Calculated properties

Q: What does r2SCAN give for interstitial H in amorphous In-Ga-Sn-Zn oxide (In:Ga:Sn:Zn = 2:1:1:2) (mean over O sites bonded to 3 In + 1 Zn) (remark: a learned potential made the glass; not checked against measurements)?
A: The ΔE relative to the O-site average, q = +1 is 0.00 eV.

Task: estimate the HSE06-D3(BJ)//r2SCAN+rVV10 result for the reaction O-SiMe2Cl* + H2O → O-SiMe2(OH)* + HCl (co-reactant's ligand exchange; following O-H* + SiMe2Cl2 → O-SiMe2Cl* + HCl; the grafted Si is bonded to one O of the surface) on amorphous SiO2 with a surface OH density of 4.1 nm⁻² (1.45 nm² cell) (remark: one patch of a glass that a learned potential made).
Answer: computed E_gap (thin slab, incl. surface states, before reaction) 7.04 eV, slab HOMO energy vs. vacuum before reaction -8.52 eV, lowest unoccupied energy level of the starting slab with respect to vacuum -1.48 eV, computed band gap of the thin slab at the transition state (surface states included) 5.87 eV, computed thin-slab band gap including surface states after the reaction and removal of any gaseous product 6.68 eV and energy of the slab's highest occupied state with respect to vacuum after reaction and desorption of any gaseous byproduct -8.13 eV

Task: estimate the r2SCAN result for an O atom (bonded to 3 Ga; 1.87 Å from the defect) at interstitial H (charge -1; as a hydroxyl; nearest metals Ga at 2.5 Å, Ga at 2.5 Å, Ga at 2.6 Å, Ga at 2.6 Å and Ga at 3.0 Å) in non-crystalline In-Ga oxide of metal composition In:Ga = 1:5 (remark: such values missed their lab check; a learned potential made the glass; metals trap two of the electrons, and in HSE06 such forms are almost never as stable as charge +1).
Answer: oxygen-17 quadrupolar coupling C_Q 3.53 MHz and electric field gradient asymmetry parameter 0.46

Task: estimate the r2SCAN with HSE06 band edges result for Nb incorporated on the Y sublattice (Nb_{Y}) in rhombohedral YOF (space group R-3m) (remark: a further charge may be stable).
Answer: max. stable charge state q 2 e

Task: estimate the rev-vdW-DF2 result for an ordered monolayer of the alcohol C18H38O (R-OH → RO* + H*, R = octadecyl, H* on a surface anion) on clean monoclinic ZrO2(001) (2.48 molecules per nm², 2 per cell) (remark: this kind of calculation missed its lab check).
Answer: d_SAM (top uncoated-surface atom to top adsorbate atom, excl. H) 11.2 Å

Task: estimate the RPBE-D3//r2SCAN+rVV10 result for SiMe3(OMe) adsorbed on Si(111), with one H on each top Si atom (coverage 0.87 per nm², intact) (remark: not checked against measurements).
Answer: adsorption energy (negative if bound) -0.33 eV

Task: estimate the LDA on r2SCAN+rVV10 geometries result for a free-standing (111) film of 5 cation layers cut from polar orthorhombic (Pca21) HfO2 (polar axis c, with 4 × (O added as a peroxide) on each face per 45 Å² cell) (remark: not checked against measurements).
Answer: polymorph energy of the bulk from which the slab was cut, measured from the monoclinic (P21/c) bulk 48.6 meV per cation

Q: What does r2SCAN give for a near-interface As-Ga3 dangling bond for HfO2 on GaAs(110) (1.3 Å into the GaAs from interface 1, the upper (110) face of GaAs against HfO2, total charge +1, reaction: As-H + H in a bond of the channel → bare As + H2) (remark: one path at one site in one model; the bonds that change differ from those named; the products have a lower arrangement; only H's modes are counted; not checked against measurements)?
A: The vibrational zero-point term in the forward activation barrier for ¹H is -0.119 eV, the ZPE(TS) − ZPE(initial state), D isotope is -0.084 eV, the ZPE correction to the reverse activation energy (H) is -0.132 eV, the ZPVE correction to the reverse reaction barrier with D is -0.093 eV, the zero-point energy of the products minus that of the reactants, with hydrogen is 0.013 eV and the ZPE correction to ΔE_rxn with D in place of H is 0.009 eV.